{"compound": "triclinic Cd₃Hg₂Se₄Te", "space_group": "P1, #1", "system": "zinc-for-mercury substitution (Zn_Hg) (next to 2 Se and 2 Te), 1 out of 6", "method": "r²SCAN", "lattice parameter along the a axis [Å]": 4.397, "lattice constant b [Å]": 6.189, "unit-cell edge length c [Å]": 11.59, "mean dopant–neighbour distance over the 4 closest atoms [Å]": 2.560, "relative change in volume per atom [%]": -1.584}
{"compound": "orthorhombic Ta₂NbWRu₂", "space_group": "Cmmm, #65", "method": "r²SCAN", "lattice parameter along the a axis [Å]": 4.467, "lattice constant b [Å]": 13.56, "unit-cell edge length c [Å]": 3.185, "calculated density [g/cc]": 14.48, "average nearest-neighbor distance [Å]": 2.741, "shortest interatomic distance [Å]": 2.741}
{"compound": "monoclinic TaPtSi", "space_group": "P2₁/m, #11", "method": "r²SCAN", "lattice parameter along the a axis [Å]": 4.167, "lattice constant b [Å]": 3.497, "unit-cell edge length c [Å]": 6.490, "calculated density [g/cc]": 14.50, "average nearest-neighbor distance [Å]": 2.490, "average distance between Si and its 11 nearest neighbours [Å]": 2.765}
{"compound": "monoclinic NiAgZn₄", "space_group": "C2/m, #12", "method": "r²SCAN", "lattice parameter along the a axis [Å]": 9.306, "lattice constant b [Å]": 2.904, "unit-cell edge length c [Å]": 6.492, "calculated density [g/cc]": 8.650, "average nearest-neighbor distance [Å]": 2.516, "conventional-cell β [°]": 110.5}
{"compound": "tetragonal ZrAuCu", "space_group": "I4mm, #107", "method": "r²SCAN", "lattice parameter along the a axis [Å]": 3.437, "unit-cell edge length c [Å]": 8.675, "calculated density [g/cc]": 11.40, "average nearest-neighbor distance [Å]": 2.775, "shortest interatomic distance [Å]": 2.767}
{"compound": "Ga3AlAs2Sb2", "space_group": "Pm", "system": "Pb substituting for Ga (site 3 of 3), 1 in 12", "method": "r²SCAN", "lattice parameter along the a axis [Å]": 7.292, "lattice constant b [Å]": 4.200, "unit-cell edge length c [Å]": 7.313, "mean dopant–neighbour distance over the 4 closest atoms [Å]": 2.836, "relative change in volume per atom [%]": 2.445}
{"compound": "trigonal TiSi₂", "space_group": "P3₂12, #153", "system": "gallium-for-titanium substitution (Ga_Ti), 1 out of 9", "method": "r²SCAN", "lattice parameter along the a axis [Å]": 4.715, "unit-cell edge length c [Å]": 6.577, "mean dopant–neighbour distance over the 10 closest atoms [Å]": 2.773, "relative change in volume per atom [%]": 0.791}
{"compound": "tetragonal Ti₂NbSi₂", "space_group": "P4/mbm, #127", "method": "r²SCAN", "lattice parameter along the a axis [Å]": 6.700, "unit-cell edge length c [Å]": 3.417}
{"compound": "orthorhombic Ti₃MoCo₂Si₃", "space_group": "Amm2, #38", "system": "niobium-for-titanium substitution (Nb_Ti) (site 2 of 2), 1 out of 12", "method": "r²SCAN", "lattice parameter along the a axis [Å]": 3.464, "lattice constant b [Å]": 10.74, "unit-cell edge length c [Å]": 6.546, "mean dopant–neighbour distance over the 11 closest atoms [Å]": 2.744, "relative change in volume per atom [%]": 0.339}
{"compound": "orthorhombic CsSrCO₃F", "space_group": "Amm2, #38", "system": "sodium-for-strontium substitution (Na_Sr), 1 out of 4", "method": "r²SCAN", "lattice parameter along the a axis [Å]": 4.908, "lattice constant b [Å]": 5.405, "unit-cell edge length c [Å]": 9.362, "mean dopant–neighbour distance over the 8 closest atoms [Å]": 2.703, "relative change in volume per atom [%]": 0.481}
{"compound": "orthorhombic Sc₃InAl₂N₆", "space_group": "Pmmm, #47", "system": "silicon-for-aluminum substitution (Si_Al), 1 out of 8", "method": "r²SCAN", "lattice parameter along the a axis [Å]": 3.074, "lattice constant b [Å]": 4.494, "unit-cell edge length c [Å]": 9.327, "mean dopant–neighbour distance over the 6 closest atoms [Å]": 2.075, "relative change in volume per atom [%]": 0.829}
{"compound": "cubic FrMnF₃", "space_group": "Pm-3m, #221", "method": "HSE", "lattice parameter along the a axis [Å]": 4.395}
{"compound": "orthorhombic BaNb₂O₆", "space_group": "Pbam, #55", "system": "lead-for-niobium substitution (Pb_Nb), x_Pb = 25%", "method": "r²SCAN", "lattice parameter along the a axis [Å]": 6.300, "lattice constant b [Å]": 10.48, "unit-cell edge length c [Å]": 3.915, "mean dopant–neighbour distance over the 6 closest atoms [Å]": 2.174, "relative change in volume per atom [%]": 3.357}
{"compound": "monoclinic YSc₄InN₆", "space_group": "Pm, #6", "system": "carbon-for-nitrogen substitution (C_N) (next to 1 In, 3 Sc and 2 Y), 1 out of 12", "method": "r²SCAN", "lattice parameter along the a axis [Å]": 5.646, "lattice constant b [Å]": 3.269, "unit-cell edge length c [Å]": 7.975, "mean dopant–neighbour distance over the 6 closest atoms [Å]": 2.331, "relative change in volume per atom [%]": 1.023}
{"compound": "Cr7Se8", "space_group": "C2/m", "system": "Br substituting for Se (site 1 of 3), 1 in 16", "method": "GGA-PBEsol", "lattice parameter along the a axis [Å]": 11.68, "lattice constant b [Å]": 7.419, "unit-cell edge length c [Å]": 8.317, "mean dopant–neighbour distance over the 6 closest atoms [Å]": 2.826, "relative change in volume per atom [%]": 0.567}
{"compound": "rhombohedral Sc₈CN₃S₃", "space_group": "R-3m, #166", "method": "r²SCAN", "lattice parameter along the a axis [Å]": 6.708, "unit-cell edge length c [Å]": 17.38}
{"compound": "cubic TaFe₄Au", "space_group": "F-43m, #216", "system": "zinc-for-gold substitution (Zn_Au), 1 out of 4", "method": "r²SCAN", "lattice parameter along the a axis [Å]": 6.827, "mean dopant–neighbour distance over the 16 closest atoms [Å]": 2.836, "relative change in volume per atom [%]": -1.109}
{"compound": "triclinic Mg₂ZnCoF₈", "space_group": "P-1, #2", "method": "r²SCAN", "lattice parameter along the a axis [Å]": 4.656, "lattice constant b [Å]": 5.577, "unit-cell edge length c [Å]": 5.577, "calculated density [g/cc]": 4.034, "average nearest-neighbor distance [Å]": 1.983, "average distance between Co and its 6 nearest neighbours [Å]": 2.037}
{"compound": "Zr3Pd4", "space_group": "R-3", "system": "Li substituting for Pd (site 2 of 3), 1 in 16", "method": "r²SCAN", "lattice parameter along the a axis [Å]": 12.57, "unit-cell edge length c [Å]": 5.562, "mean dopant–neighbour distance over the 8 closest atoms [Å]": 2.913, "relative change in volume per atom [%]": 0.345}
{"compound": "SnGeSb4Te8", "system": "Bi substituting for Te (site 1 of 4) in a sheet, 1 in 16", "method": "r²SCAN", "lattice parameter along the a axis [Å]": 4.307, "lattice constant b [Å]": 7.494, "separation of the outermost nuclei along the surface normal [Å]": 10.92, "mean dopant–neighbour distance over the 6 closest atoms [Å]": 3.107, "ΔA_atom/A_atom [%]": 0.283}
{"compound": "tetragonal Ru₆CoCuAl₈", "space_group": "P4/mmm, #123", "system": "gold-for-cobalt substitution (Au_Co), 1 out of 4", "method": "GGA-PBEsol", "lattice parameter along the a axis [Å]": 4.179, "unit-cell edge length c [Å]": 11.94, "mean dopant–neighbour distance over the 8 closest atoms [Å]": 2.664, "relative change in volume per atom [%]": 0.811}
{"compound": "Zr2VMnGe2", "space_group": "P-4m2", "method": "GGA-PBEsol", "remark": "doubtful", "lattice parameter along the a axis [Å]": 3.701, "unit-cell edge length c [Å]": 7.068, "calculated density [g/cc]": 7.438, "average nearest-neighbor distance [Å]": 2.598, "shortest interatomic distance [Å]": 2.534}
{"compound": "orthorhombic Al₄TiGeO₁₀", "space_group": "Amm2, #38", "system": "silicon-for-aluminum substitution (Si_Al) (site 2 of 2), x_Si = 8.33%", "method": "r²SCAN", "lattice parameter along the a axis [Å]": 9.587, "lattice constant b [Å]": 3.561, "unit-cell edge length c [Å]": 9.340, "mean dopant–neighbour distance over the 6 closest atoms [Å]": 1.822, "relative change in volume per atom [%]": -0.345}
{"compound": "cubic CsBaIrH₆", "space_group": "F-43m, #216", "system": "tin-for-iridium substitution (Sn_Ir), 1 out of 8", "method": "r²SCAN", "lattice parameter along the a axis [Å]": 8.409, "mean dopant–neighbour distance over the 6 closest atoms [Å]": 1.869, "relative change in volume per atom [%]": 1.134}
{"compound": "tetragonal MgCdHg₂S₄", "space_group": "P-4m2, #115", "method": "HSE", "lattice parameter along the a axis [Å]": 4.152, "calculated density [g/cc]": 5.528, "average nearest-neighbor distance [Å]": 2.518, "average distance between Cd and its 4 nearest neighbours [Å]": 2.548, "average distance between Hg and its 4 nearest neighbours [Å]": 2.564}
{"compound": "rhombohedral Zn₇SeTe₆", "space_group": "R3m, #160", "method": "GGA-PBEsol", "lattice parameter along the a axis [Å]": 4.250, "unit-cell edge length c [Å]": 72.76}
{"compound": "Hf3ZrS7Te", "space_group": "P3m1", "system": "P substituting for S (site 4 of 7), 1 in 28", "method": "r2SCAN+D3(BJ)", "lattice parameter along the a axis [Å]": 3.670, "unit-cell edge length c [Å]": 23.92, "mean dopant–neighbour distance over the 3 closest atoms [Å]": 2.558, "relative change in volume per atom [%]": -0.626}
{"compound": "hexagonal MoPt₃Pd₃", "space_group": "P6₃/m, #176", "method": "r²SCAN", "lattice parameter along the a axis [Å]": 7.348, "unit-cell edge length c [Å]": 4.504, "calculated density [g/cc]": 15.78, "average nearest-neighbor distance [Å]": 2.736, "shortest interatomic distance [Å]": 2.735}
{"compound": "hexagonal Ti₃Mn₃SiAs₂", "space_group": "P-62m, #189", "system": "antimony-for-arsenic substitution (Sb_As), 1 out of 6", "method": "r²SCAN", "remark": "doubtful", "lattice parameter along the a axis [Å]": 6.532, "unit-cell edge length c [Å]": 3.663, "mean dopant–neighbour distance over the 9 closest atoms [Å]": 2.717, "relative change in volume per atom [%]": 2.413}
{"compound": "Cd5Zn2Te7", "space_group": "R3m", "system": "Se substituting for Te (site 5 of 7), 1 in 21", "method": "r²SCAN", "lattice parameter along the a axis [Å]": 4.527, "unit-cell edge length c [Å]": 78.06, "mean dopant–neighbour distance over the 4 closest atoms [Å]": 2.672, "relative change in volume per atom [%]": -0.944}
{"compound": "monoclinic SrCa₂Zn₉", "space_group": "C2/m, #12", "system": "sodium-for-calcium substitution (Na_Ca), 1 out of 6", "method": "r²SCAN", "lattice parameter along the a axis [Å]": 9.534, "lattice constant b [Å]": 5.496, "unit-cell edge length c [Å]": 9.159, "mean dopant–neighbour distance over the 16 closest atoms [Å]": 3.258, "relative change in volume per atom [%]": -0.562}
{"compound": "HfTi4NbN6", "space_group": "Pm", "method": "r²SCAN", "lattice parameter along the a axis [Å]": 5.299, "lattice constant b [Å]": 3.054, "unit-cell edge length c [Å]": 7.478}